With hybrid DFT (HSE06), we obtain for SrPb4Te5 in Immm a calculated direct gap E_g^dir of 1.60 eV.